Computed values

hydroxylated monoclinic ZrO2(001), with 7.5 bridging OH per nm², Zr atom (in C9H17N2Zr; bonded to 2 N and 5 C, and to 3 O of the surface) of the adsorbed product of the step O-H* + ZrCp(NMe2)3 → O-Zr(C5H5)(NMe2)2* + HNMe2, coverage 0.93 per nm²; HSE06 ΔSCF on r2SCAN+rVV10 geometries (remark: its lab check passed, but had no case like this; the product may have lower forms; less sure for a transition metal in a compound); ΔBE(Zr 3d5/2) vs. the substrate peak: -0.67 eV